Computed values

Ru2ZnGa2 in P4/mbm was studied in DFT (r2SCAN), where its interband absorption edge equals 0.41 eV, its solar absorptance of an opaque sample equals 47 %, its daylight transmittance of a 10 nm film equals 30 %, its hyperbolic window width equals 0.00 eV and its average interband ε₂ between 800 and 2500 nm equals 32.

GeIn2Te4 in I-42m was studied in r2SCAN+rVV10, where its interband absorption edge equals 1.06 eV, its solar absorptance of an opaque sample equals 64 %, its daylight transmittance of a 10 nm film equals 42 %, its hyperbolic window width equals 0.00 eV and its average interband ε₂ between 800 and 2500 nm equals 2.7.

Within DFT (r2SCAN), LaRh3Si7 in R-3c is found to have an interband absorption edge of 0.35 eV, a solar absorptance of an opaque sample of 50 %, a daylight transmittance of a 10 nm film of 20 %, a hyperbolic window width of 0.00 eV and an average interband ε₂ between 800 and 2500 nm of 19.

CSScY in R3m was studied in DFT (r2SCAN), where its interband absorption edge equals 0.51 eV, its solar absorptance of an opaque sample equals 65 %, its daylight transmittance of a 10 nm film equals 41 %, its hyperbolic window width equals 0.00 eV and its average interband ε₂ between 800 and 2500 nm equals 6.0.